Calculated properties

At the PBEsol on HSE06 geometries level, interstitial O (charge -2; 5.8 Å into the amorphous HfO2 from the interface; nearest its centre are O at 0.0 Å, Hf at 2.0 Å and Hf at 2.0 Å) in a stack of amorphous HfO2 on amorphous InGaZnO4 (remark: atoms' shifts narrowly missed their lab check; one small model of the interface; includes a wider rearrangement of the stack; atoms move off their sites) shows an initial-state Hf 4f binding-energy shift caused by the defect (one atom 3.3 Å from the defect's centre) of 0.05 eV, an initial-state O 1s binding-energy shift caused by the defect (one atom 3.4 Å from the defect's centre) of -0.18 eV, an initial-state Hf 4f binding-energy shift caused by the defect (one atom 3.5 Å from the defect's centre) of -0.58 eV and an initial-state O 1s binding-energy shift caused by the defect (one atom 3.7 Å from the defect's centre) of -0.64 eV.